Ca<sub>2</sub>Al<sub>3</sub>Si [R-3m]
functional: r2SCAN
crystallographic density D<sub>x</sub>: 2.60 g cm⁻³
energy relative to competing phases: 33 meV per atom
cohesive energy: 3.64 eV per atom
density of states at the Fermi level: 0.38 per eV per atom

ZrCuSiAs [P4/nmm]
functional: r²SCAN+rVV10
crystallographic density D<sub>x</sub>: 6.68 g cm⁻³
cohesive energy: 5.20 eV per atom
density of states at the Fermi level: 0.149 per eV per atom

Ag<sub>2</sub>PdO<sub>2</sub> [Immm]
functional: r2SCAN
net magnetization: 0.00 Bohr magnetons per atom

hexagonal rubidium antimonide
functional: r2SCAN
net magnetization: 0.00 Bohr magnetons per atom

A-type yttria
functional: HSE06
calculated band-gap energy: 5.77 eV
experimental value: Y2O3 (Ia-3): band gap = 5.6 eV (approximate)

Cs<sub>2</sub>CeBr<sub>6</sub> [P-31m]
functional: r²SCAN+rVV10
net magnetization: 0.00 Bohr magnetons per atom

Ba<sub>2</sub>NiPtO<sub>6</sub> [P-3m1]
functional: r²SCAN+U
crystallographic density D<sub>x</sub>: 7.25 g cm⁻³
energy relative to competing phases: 14 meV per atom

K<sub>2</sub>Cu<sub>3</sub>S<sub>3</sub> [P-62m]
functional: r²SCAN+rVV10
formation energy from the elements: -0.71 eV per atom